Task: estimate the PBEsol on HSE06 geometries result for the (Cu_i + Sc_Hf) complex in m-HfO2 (charge -1, spin 1/2, about C1 symmetry, nucleus: Hf with 7 O at 2.03 to 2.28 Å, 4.35 Å from the atom with the most spin) (remark: hardly checked against measurements for such a metal; this charge is never the stable one; the orbital term is left out, and may be large; the isotropic part lacks core polarization).
Answer: A_iso(¹⁷⁷Hf) 47.8 MHz and ¹⁷⁷Hf anisotropic hyperfine parameter b (A∥ = a + 2b) 1.36 MHz

Task: estimate the RPBE result for H diffusion along the Σ3(112)[1-10] symmetric tilt GB in bcc W (remark: the same calculation in r2SCAN missed its lab check).
Answer: activation energy for diffusion along [1-10] (including any defect formation energy) 0.49 eV, activation energy for diffusion along [11-1] (including any defect formation energy) 0.54 eV, minimum activation energy over directions, referenced to bulk diffusion 0.29 eV and Ea,gb(min) − Ea,bulk + ΔE_seg -0.31 eV